Computed values

DFT-PBEsol predicts that D024 Pt3Zr [P63/mmc] (r2SCAN structure) has a ⟨vF⟩ of 5.51 ×10⁵ m/s. r2SCAN with spin–orbit coupling predicts that PtTe2 [P-3m1] (r2SCAN structure) (remark: without dispersion, so weakly bound layers or chains may lie too far apart) has a ⟨vF⟩ of 5.91 ×10⁵ m/s. DFT-PBEsol gives Ge2Pt [Pnnm] (r2SCAN structure, axes c < a < b) a ⟨vF⟩ of 6.51 ×10⁵ m/s. LAK predicts that ScCu2Si2 [I4/mmm] (r2SCAN structure) has a ⟨vF⟩ of 7.86 ×10⁵ m/s. LAK gives ScPtGe [Pnma] (r2SCAN structure, axes b < a < c) a ⟨vF⟩ of 5.79 ×10⁵ m/s. DFT-HSE06 gives α-WB [I41/amd] (r2SCAN structure) a ⟨vF⟩ of 8.44 ×10⁵ m/s. LAK gives OsY3 [Pnma] (r2SCAN structure, axes c < a < b) a ⟨vF⟩ of 2.61 ×10⁵ m/s. DFT-r2SCAN gives Au2Lu5Te2 [Cmce] (r2SCAN structure, axes b < c < a) (remark: without dispersion, so weakly bound layers or chains may lie too far apart) a ⟨vF⟩ of 1.90 ×10⁵ m/s. DFT-PBEsol predicts that CaCu2O7Sr2Tl [P4/mmm] (r2SCAN structure) has a ⟨vF⟩ of 4.45 ×10⁵ m/s. DFT-HSE06 predicts that PdYZn [Pnma] (r2SCAN structure, axes b < a < c) has a ⟨vF⟩ of 6.46 ×10⁵ m/s. DFT-HSE06 predicts that CSnZr2 MAX phase (r2SCAN structure) has a ⟨vF⟩ of 8.19 ×10⁵ m/s. r2SCAN with spin–orbit coupling predicts that Ge3PdSr [I4mm] (r2SCAN structure) has a ⟨vF⟩ of 8.55 ×10⁵ m/s. r2SCAN with spin–orbit coupling gives AgCl3Cs [I4/mmm] (r2SCAN structure) (remark: without dispersion, so weakly bound layers or chains may lie too far apart) a ⟨vF⟩ of 4.97 ×10⁵ m/s. DFT-PBEsol gives filled skutterudite BaOs4Sb12 (r2SCAN structure) a ⟨vF⟩ of 2.67 ×10⁵ m/s. r2SCAN with spin–orbit coupling gives P3Sn [R-3m] (r2SCAN structure) a ⟨vF⟩ of 7.57 ×10⁵ m/s. DFT-r2SCAN gives GaLaPt [Pnma] (r2SCAN structure, axes b < a < c) a ⟨vF⟩ of 4.34 ×10⁵ m/s. DFT-HSE06 gives C16 NiZr2 (r2SCAN structure) a ⟨vF⟩ of 3.50 ×10⁵ m/s. DFT-r2SCAN predicts that CdCu2Zr [Fm-3m] (r2SCAN structure) has a ⟨vF⟩ of 6.05 ×10⁵ m/s. DFT-r2SCAN gives Li2RhAl [F-43m] (r2SCAN structure) a ⟨vF⟩ of 8.83 ×10⁵ m/s. r2SCAN with spin–orbit coupling predicts that Ge8Ni5Sc9 [Immm] (r2SCAN structure, axes a < b < c) has a ⟨vF⟩ of 2.95 ×10⁵ m/s. r2SCAN with spin–orbit coupling predicts that Al2BaGe2 [I4/mmm] (r2SCAN structure) has a ⟨vF⟩ of 5.08 ×10⁵ m/s. r2SCAN with spin–orbit coupling predicts that MoSn2 [P6222] (r2SCAN structure) has a ⟨vF⟩ of 3.59 ×10⁵ m/s. r2SCAN with spin–orbit coupling gives B20 GeRh (r2SCAN structure) a ⟨vF⟩ of 3.50 ×10⁵ m/s. DFT-HSE06 predicts that gamma-As2Rh2Sr (r2SCAN structure) has a ⟨vF⟩ of 7.07 ×10⁵ m/s. LAK gives orthorhombic B2Mo2Ni (r2SCAN structure, axes a < b < c) a ⟨vF⟩ of 4.01 ×10⁵ m/s. LAK predicts that 1T-CS2Ta2 (r2SCAN structure) (remark: without dispersion, so weakly bound layers or chains may lie too far apart) has a ⟨vF⟩ of 6.91 ×10⁵ m/s. DFT-PBEsol predicts that In3Mg [Pm-3m] (r2SCAN structure) has a ⟨vF⟩ of 14.4 ×10⁵ m/s. DFT-r2SCAN predicts that AlNiZr [P-62m] (r2SCAN structure) has a ⟨vF⟩ of 4.00 ×10⁵ m/s. r2SCAN with spin–orbit coupling gives Ge3Y [Cmcm] (r2SCAN structure, axes c < a < b) a ⟨vF⟩ of 9.07 ×10⁵ m/s. DFT-HSE06 gives LiPdAl2 [Fm-3m] (r2SCAN structure) a ⟨vF⟩ of 12.9 ×10⁵ m/s. LAK predicts that LuMo6S8 [R-3] (r2SCAN structure) has a ⟨vF⟩ of 1.99 ×10⁵ m/s. DFT-r2SCAN predicts that thiospinel CuIr2S4 [Fd-3m] (r2SCAN structure) has a ⟨vF⟩ of 2.59 ×10⁵ m/s.